* hydroxylated monoclinic ZrO2(-111), with 4.5 bridging OH per nm², carrying the product of O-H* + RuO4 → O-RuO3(OH)*, H2 adsorbed, surface cell area 1.33 nm², p = 10 Pa: transition-state theory on optB88-vdW//r2SCAN+rVV10 (remark: not checked against measurements) base-10 logarithm of the equilibrium fractional coverage of the intact adsorbate at 250 °C, without reactions -8.3
* a-Si₃N₄ with an areal density of 4.3 per nm² for NH₂ and 4.3 per nm² for NH, TiCl4 adsorbed on a full inhibitor layer of acetic acid (bound by AcOH + NH2* → C2H3O2* + NH3; 4.3 per nm²), less one molecule per cell,, surface cell area 1.16 nm², p = 10 Pa: transition-state theory on ωB97M-V//r2SCAN+rVV10 (remark: not checked against measurements; one patch of a glass that a learned potential made; the slab has a lower form; with estimated vibrations) base-10 logarithm of the equilibrium fractional coverage of the intact adsorbate at 250 °C, without reactions 0.0
* clean Mo(110) surface, Mo(CO)6 adsorbed on a full inhibitor layer of 1,2,4-triazole (bound by triazole → C2H3N3*; 2.6 per nm²), surface cell area 1.54 nm², p = 10 Pa: transition-state theory on r2SCAN+rVV10 (remark: not checked against measurements; with estimated vibrations) base-10 logarithm of the equilibrium fractional coverage of the intact adsorbate at 250 °C, without reactions -7.3
* clean Cu(111) surface, methoxo(methyl)bis(methylcyclopentadienyl)hafnium adsorbed, surface cell area 1.48 nm², p = 10 Pa: transition-state theory on r2SCAN+rVV10 base-10 logarithm of the equilibrium fractional coverage of the intact adsorbate at 250 °C, without reactions -3.2
* amorphous HfO2 with 6.7 OH per nm², dimethylbis(methylcyclopentadienyl)hafnium adsorbed on a full inhibitor layer of acetic acid (bound by AcOH + OH* → C2H3O2* + H2O; 6.7 per nm²), 1.19 nm² cell, gas at 10 Pa: transition-state theory on optB88-vdW//r2SCAN+rVV10 (remark: not checked against measurements; one patch of a glass that a learned potential made; with estimated vibrations) base-10 logarithm of the equilibrium fractional coverage of the intact adsorbate at 250 °C, without reactions -4.9
* a-SiO₂ (4.1 OH/nm²), tricarbonyl(trimethylenemethane)ruthenium adsorbed on a full inhibitor layer of tris(dimethylamino)(methyl)silane (bound by SiMe(NMe2)3 + H* → SiC5H15N2* + C2H7N; 1.4 per nm²), surface cell area 1.45 nm², p = 10 Pa: transition-state theory on optB88-vdW//r2SCAN+rVV10 (remark: not checked against measurements; one patch of a glass that a learned potential made; the slab has a lower form; with estimated vibrations) base-10 logarithm of the equilibrium fractional coverage of the intact adsorbate at 250 °C, without reactions -6.3
* clean Ru(0001) surface, (tert-butylimido)tris(dimethylamido)tantalum adsorbed on a full inhibitor layer of (dimethylamino)trimethylsilane (bound by SiMe3(NMe2) → SiC5H14N* + ½ H2; 1.9 per nm²), surface cell area 1.57 nm², p = 10 Pa: transition-state theory on optB88-vdW//r2SCAN+rVV10 (remark: not checked against measurements; with estimated vibrations) base-10 logarithm of the equilibrium fractional coverage of the intact adsorbate at 250 °C, without reactions -10.5
* H/O/TiN(111) with a full O layer on the next-layer N sites and an H:O ratio of 1:3, H sitting on O, MoO2Br2 adsorbed, surface cell area 0.93 nm², p = 10 Pa: transition-state theory on r2SCAN+rVV10 (remark: not checked against measurements; crowded by its periodic images; the adsorbed molecule is an ion) base-10 logarithm of the equilibrium fractional coverage of the intact adsorbate at 250 °C, without reactions -1.4
* H-passivated Si(100)-2×1 with each dimer atom bonded to one H, TiBr4 adsorbed, surface cell area 1.18 nm², p = 10 Pa: transition-state theory on optB88-vdW//r2SCAN+rVV10 (remark: not checked against measurements) base-10 logarithm of the equilibrium fractional coverage of the intact adsorbate at 250 °C, without reactions -8.6
* AlN(0001) with a mixed 3:1 NH₂:NH₃ termination, one group on every top Al atom, 3-hexyne adsorbed, surface cell area 1.00 nm², p = 10 Pa: transition-state theory on r2SCAN+rVV10 (remark: not checked against measurements; the polar slab has an unscreened field) base-10 logarithm of the equilibrium fractional coverage of the intact adsorbate at 250 °C, without reactions -8.1
* amorphous TiO2 with 4.1 OH per nm², HfCl4 adsorbed on a full inhibitor layer of bis(dimethylamino)dimethylsilane (bound by SiMe2(NMe2)2 + H* → SiC4H12N* + C2H7N; 2.0 per nm²), 1.46 nm² cell, gas at 10 Pa: transition-state theory on rev-vdW-DF2//r2SCAN+rVV10 (remark: not checked against measurements; one patch of a glass that a learned potential made; with estimated vibrations) base-10 logarithm of the equilibrium fractional coverage of the intact adsorbate at 250 °C, without reactions -5.0
* a-Al₂O₃ (7.2 OH/nm²), MoOF4 adsorbed on a full inhibitor layer of (dimethylamino)trimethylsilane (bound by SiMe3(NMe2) + H* → SiC3H9* + C2H7N; 2.7 per nm²), surface cell area 1.11 nm², p = 10 Pa: transition-state theory on HSE06-D3(BJ)//r2SCAN+rVV10 (remark: not checked against measurements; one patch of a glass that a learned potential made; the slab has a lower form; with estimated vibrations) base-10 logarithm of the equilibrium fractional coverage of the intact adsorbate at 400 °C, without reactions -7.9
* amorphous Si₂N₂O functionalized with NH₂ at 1.7/nm², OH at 3.4/nm² and NH at 3.4/nm², Mo(CO)6 adsorbed, surface cell area 1.18 nm², p = 10 Pa: transition-state theory on ωB97M-V//r2SCAN+rVV10 (remark: not checked against measurements; one patch of a glass that a learned potential made; the slab has a lower form) base-10 logarithm of the equilibrium fractional coverage of the intact adsorbate at 250 °C, without reactions -7.3
* bare W(110), HfCl4 adsorbed on a full inhibitor layer of HCOOH (bound by HCOOH → CHO2* + ½ H2; 7.4 per nm²), less one molecule per cell,, 1.48 nm² cell, gas at 10 Pa: transition-state theory on rev-vdW-DF2//r2SCAN+rVV10 (remark: not checked against measurements; with estimated vibrations) base-10 logarithm of the equilibrium fractional coverage of the intact adsorbate at 250 °C, without reactions -0.2
* Cu2O(100) with 5.6 bridging OH per nm² (a model of copper's native oxide), bis(ethylcyclopentadienyl)ruthenium adsorbed on a full inhibitor layer of butylphosphonic acid (bound by BuPO3H2 + OH* → PC4H10O3* + H2O; 5.6 per nm²), 1.43 nm² cell, gas at 10 Pa: transition-state theory on rev-vdW-DF2//r2SCAN+rVV10 (remark: not checked against measurements; crowded by its periodic images; with estimated vibrations) base-10 logarithm of the equilibrium fractional coverage of the intact adsorbate at 250 °C, without reactions -10.8
* amorphous MoO₃ surface bearing 4.1 OH groups per square nanometer, a model of the native oxide on Mo metal, HfCl4 adsorbed on a full inhibitor layer of (dimethylamino)trimethylsilane (bound by SiMe3(NMe2) + H* → SiC3H9* + C2H7N; 2.7 per nm²), surface cell area 1.46 nm², p = 10 Pa: transition-state theory on rev-vdW-DF2//r2SCAN+rVV10 (remark: not checked against measurements; one patch of a glass that a learned potential made; with estimated vibrations) base-10 logarithm of the equilibrium fractional coverage of the intact adsorbate at 250 °C, without reactions -6.4
* bare C54-TiSi2(001), MoO2Cl2 adsorbed on a full inhibitor layer of 3-hexyne (bound by hexyne → C6H9* + H*; 2.6 per nm²), 1.57 nm² cell, gas at 10 Pa: transition-state theory on rev-vdW-DF2//r2SCAN+rVV10 (remark: not checked against measurements; the slab has a lower form; with estimated vibrations) base-10 logarithm of the equilibrium fractional coverage of the intact adsorbate at 400 °C, without reactions 0.0
* (0001) face of 4H-SiC with a single OH on every outermost silicon, MoF6 adsorbed, surface cell area 0.98 nm², p = 10 Pa: transition-state theory on HSE06-D3(BJ)//r2SCAN+rVV10 (remark: not checked against measurements; an electron probably moves on adsorption; its electronic state is in doubt; on the hexagonally stacked one of this polytype's two terraces) base-10 logarithm of the equilibrium fractional coverage of the intact adsorbate at 250 °C, without reactions -8.9